Ga₄Se₃S in P3m1, sulfur-site bromine, 1/4 substitution | PBE+D4 (remark: doubtful: the moment doesn't fit the electron count, so bands are partly filled on this k-mesh) | net spin moment of the cell: 0.556 μB | largest spin moment on one atom: 0.115 μB